{"formula": "HfZrTiPtS8", "sg": "P2/m", "xc": "vdW-DF-cx", "remark": "doubtful: it includes the strain energy of another functional's geometry", "energy of mixing from Zr2TiPtS8 and Hf2TiPtS8 in the P2/m structure [meV/atom]": 0.320}